## intermetallic Tc2Al (space group I4/mmm)
DFT (r2SCAN) results
net magnetization: 0.00 μB per atom

## V3CP (space group Cmcm)
DFT (r2SCAN) results
net magnetization: 0.00 μB per atom

## 2H-LiNbS2
r2SCAN+rVV10 results
net magnetization: 0.00 μB per atom

## LaMg2I7 (space group P21/m)
HSE06+D3 results
net magnetization: 0.00 μB per atom

## strontium ruthenium hydride SrRuH8 (space group Ccce)
DFT (r2SCAN) results
net magnetization: 0.00 μB per atom

## zinc vanadium nitride Zn2VN3 (space group Cmc21)
DFT (r2SCAN) results
net magnetization: 0.00 μB per atom

## cesium tungsten sulfide CsW4S8 (space group P-6m2)
r2SCAN+rVV10 results
net magnetization: 0.00 μB per atom

## intermetallic Pd2HgZn (space group I4/mmm)
DFT (PBEsol) results
net magnetization: 0.00 μB per atom

## intermetallic KPdPb (space group P21/m)
DFT (r2SCAN) results
net magnetization: 0.00 μB per atom

## lithium magnesium platinum antimonide LiMgPt2Sb2 (space group R3m)
DFT (r2SCAN) results
net magnetization: 0.00 μB per atom

## YTi2O5F (space group Pmc21)
DFT (r2SCAN) results
net magnetization: 0.00 μB per atom

## rubidium lithium beryllium fluoride RbLiBe2F6 (space group P1)
r2SCAN+rVV10 results
net magnetization: 0.00 μB per atom